Simulation summary

Within G₀W₀@r²SCAN, Rb3TeSe2 (space group P-62m, No. 189) (remark: or more) is found to have a G0W0 electron effective mass along the heaviest direction of 50 m_e.